crystal; symmetry; system; functional; remark; result; measured
monoclinic Bi₂Sb₂Se₃Te₃; C2/m, monoclinic; 2D form, 2 layers; PBE+D3(BJ); -; cleavage energy 0.44 J/m^2; -
hexagonal AuCuSn₂; P6̄m2, hexagonal; neutral Cu antisite on the Au site, 32-atom cell; r2SCAN; doubtful; D(E) averaged from about 0.4 eV below to about 0.4 eV above E_F 0.299 states/eV per atom; -
monoclinic In₂Hf₂O₇ (010); C2/m, monoclinic; 4.5 Å film; PBE; -; E_vac − E_VBM 6.49 eV; -
trigonal MgCdZnO₃ (112̄0); P3m1, trigonal; 10.0 Å film; MACE-MPA-0 (machine-learned potential); -; surface energy 0.84 J/m^2; -
rhombohedral HfZrCN (112̄0); R3m, rhombohedral; 8.1 Å film; PBEsol; -; "mean distance to the closest neighbouring atom 2.185 Å; extent of the slab's atomic coordinates along the surface normal 6.455 Å; shortest nearest-neighbor distance 2.118 Å"; -
alpha-zirconium (0001); -; 10.3 Å film; PBEsol; -; workfunction 4.29 eV; Zr (P63/mmc): work function 4.13 eV (thermionic emission)
trigonal Ba₂SrSi₆ (112̄0); P3̄m1, trigonal; 8.0 Å film; PBEsol; -; workfunction 3.34 eV; -
orthorhombic HfZr₃O₈; Pmm2, orthorhombic; neutral missing O atom (site 3 of 6), 24-atom cell; PBEsol; -; displacement d_max of the most displaced host atom 0.094 Å; -
CoFe; P21/m; (010) surface, 11.8 Å film; PBEsol; -; "D(E) averaged from about 0.2 eV below to about 0.2 eV above E_F 0.961 states/eV per atom; DOS spin polarization near E_F -65.45 %; largest single-site spin moment (m_max) 2.727 μB"; -
tetragonal Sr₂CoMnO₅; P4/mmm, tetragonal; -; WC; -; calculated bandgap 0.00 eV; -
monoclinic HfPtS₄; C2/m, monoclinic; neutral missing Hf atom, 36-atom cell; r2SCAN+D3(BJ); -; "average nearest-neighbor outward relaxation at the defect site -0.380 Å; displacement d_max of the most displaced host atom 0.767 Å"; -
monoclinic CuAl₄ (001); C2/m, monoclinic; 5.9 Å film; MACE-MPA-0 (machine-learned potential); -; surface energy 0.84 J/m^2; -
monoclinic ZnCuSi₂O₆; Cm, monoclinic; -; PBE+D3; -; "D(E) averaged from about 0.4 eV below to about 0.4 eV above E_F 0.228 states/eV per atom; DOS spin polarization near E_F -73.21 %; largest single-site spin moment (m_max) 0.486 μB"; -
In2Si2O7; C2/m; -; PBEsol; doubtful; harmonic mean of the directional hole effective masses 1.994 m₀; -
monoclinic Au₂As₃; C2/m, monoclinic; -; PBEsol; -; E_f 0.04 eV per atom; -
HfSnS3Se; Cm; sheet, 1 layer; MACE-MPA-0 (machine-learned potential); doubtful: it includes the strain energy of another functional's geometry; E_f -0.91 eV per atom; -